DFT results

Task: estimate the HSEsol result for an atomically thin sheet of CuSe (remark: doubtful: this k-mesh is coarse for a metal).
Answer: work function φ 6.17 eV